First-principles data

1. OsAl (space group Pm-3m), Ru diffusion via vacancies, substitutional on the Os site, paired with V_Os: optB86b-vdW on r2SCAN geometries (remark: the same calculation in r2SCAN missed its lab check; an upper bound) activation energy of diffusion at a fixed vacancy concentration 2.75 eV
2. cubic SrTiO<sub>3</sub> (Pm-3m) doped with W on 12.5% of the Ti sites (2.1×10²¹ cm⁻³), periodic dopants in the neutral charge state, lattice vectors of the r2SCAN-relaxed undoped host, spin-orbit effects omitted: LAK on r2SCAN geometries (remark: not checked against measurements) shift caused by doping in the lowest of the levels split from the top of the valence band -0.421 eV, spectral weight of the lowest VBM-derived level 33 %, energy shift upon doping of the second-lowest component of the split valence band maximum -0.152 eV, spectral weight carried by the second-lowest component of the split valence band maximum 66 %